compound  functional  log₁₀ C_hhe (direct) [cm⁶/s]
+0.5%-strained GaIn₃As₃P  golden rule with model ε(q) on k·p from HSE with spin-orbit coupling, exact exchange interpolated by composition  -28.06